Simulation summary

Formula	Symmetry	Theory	B0 [GPa]
Zr4GaGe	P4/mcc	r2SCAN	119
ZrTa2Al4	I4/mmm	r2SCAN	145
Sr3In9Ga2	Immm	r2SCAN	42
GdNiAl4Ge2	R-3m	r2SCAN	94
HfMnRh2	P4/mmm	r2SCAN	189
La4Ag3Zn2	P-3m1	r2SCAN	55
Y4ZnPSe2	P2/m	r2SCAN	74
KTl	Cmce	r2SCAN	12
Nb2Pd9Cu	P4/mmm	r2SCAN	196
Sc3Mg2Zr3	Immm	r2SCAN	63
Ni6Ge2B	P-62m	r2SCAN	209
ordered Hf1.5Zr0.5C	R-3m	r2SCAN	137
RhIrZnGa	F-43m	r2SCAN	227
Sc2GaF9	P-3m1	r2SCAN	107
Ti4TaIr5	P4/mmm	r2SCAN	256
LaPd2PtP	P4/nmm	r2SCAN	138